Calculated properties

a-InGaZnO4 (cooling rate 270 K/ps), O atom (neighbours Zn at 1.88 Å (which has 4 O), Zn at 1.92 Å (4 O), Zn at 1.98 Å (4 O), Zn at 2.14 Å (5 O); 3.51 Å from the defect) at an O vacancy (charge 0; the missing O was bonded to 1 In, 1 Ga and 2 Zn; nearest metals Zn at 1.7 Å, Zn at 1.7 Å, Ga at 1.7 Å, In at 2.4 Å and In at 3.4 Å), broadening of 1 eV, energy axis shifted so the ZnO peak matches experiment by LAK with a full core hole on r2SCAN geometries (remark: such values missed their lab check; a learned potential made the glass; includes a lasting rearrangement of the glass) => oxygen K-edge photoabsorption onset (defined by σ reaching 0.25 Mb) 531.87 eV, center of gravity of the O K-edge absorption from 528 to 548 eV 538.59 eV, O K-edge XAS peak position (1st of 3 peaks) 534.2 eV, energy of the 2nd of 3 maxima in the oxygen K-edge X-ray absorption spectrum 537.6 eV, position of the 3rd of 3 oxygen K-edge X-ray absorption peaks 540.8 eV
near-interface V_O for SiO2 on the polar c-plane faces of 4H-SiC, 3.1 Å into the amorphous SiO2 from interface 1, the Si face, (0001), of 4H-SiC against SiO2, total charge 0, reaction: Si-Si + H2O → Si-OH + H-Si by RPBE (remark: one path at one site in one model; a route with other bond changes is lower; more than one step, with one saddle converged; not checked against measurements) => energy at the top of the minimum-energy path relative to the unreacted neutral site and isolated H2O 3.64 eV